Computed values

Calculations on Se substituting for S in BiSbSTe2 in R3m (1 in 7) with MACE-MPA-0 (machine-learned potential) (remark: doubtful: it includes the strain energy of another functional's geometry) yield a substitution energy of -0.08 eV. Calculations on substitutional Bi on the Pb site (Bi_Pb) (site 2 of 2) in lead tin iodide Pb2SnI6 in #156 (1 in 8) with vdW-DF-C09 (remark: doubtful: it includes the strain energy of another functional's geometry) yield a substitution energy of 1.93 eV. Calculations on substitutional I on the Te site (I_Te) (site 3 of 3) in tsumoite (bismuth monotelluride) (1 in 18) with DFT (r2SCAN) (remark: doubtful: it includes the strain energy of another functional's geometry) yield a substitution energy of 0.27 eV. With DFT (LDA), we obtain for substitutional Cd on the Bi site (Cd_Bi) in Ag-Bi compound Ag3Bi in #221 (1 in 8) a substitution energy of -0.62 eV. Calculations on substitutional Ge on the Sb site (Ge_Sb) in paraelectric antimony sulphoiodide (1 in 8) with DFT (LDA) (remark: doubtful: it includes the strain energy of another functional's geometry) yield a substitution energy of 0.85 eV. With DFT-PBE, we obtain for Zn substituting for In (site 2 of 2) in Zr3Ag3In2 in Pmm2 (1 in 8) (remark: doubtful: it includes the strain energy of another functional's geometry) a substitution energy of 0.31 eV. Calculations on substitutional C on the N site (C_N) (next to 2 Al and 4 Sc) in ordered Al0.2Sc0.8N in #87 (1 in 15) with MACE-MPA-0 (machine-learned potential) yield a substitution energy of 3.45 eV. With DFT-PBE, we obtain for substitutional N on the C site (N_C) (next to 3 Hf and 3 Ti) in hafnium titanium carbide Hf2TiC3 in #164 (1 in 12) a substitution energy of -1.99 eV. With SevenNet-l3i5+D3(BJ) (machine-learned potential), we obtain for substitutional Ni on the Co site (Ni_Co) in Nb-Co-Sn compound NbCoSn in #119 (under -1.5% of biaxial strain in the (001) plane, 1 in 8) a substitution energy of -0.16 eV. Calculations on substitutional Si on the Sb site (Si_Sb) in CuPt-ordered InAs0.5Sb0.5 in #160 (1 in 7) with DFT-PBEsol yield a substitution energy of 0.89 eV. With SevenNet-0 (machine-learned potential), we obtain for a substitutional Ir atom (Ir_Pd) in palladium (Pd) in #225 (1 in 27) a substitution energy of 0.50 eV. Calculations on substitutional Au on the Mg site (Au_Mg) in β-anhydrous magnesium chloride in #164 (1 in 9) with DFT (LDA) (remark: doubtful: it includes the strain energy of another functional's geometry) yield a substitution energy of 6.19 eV.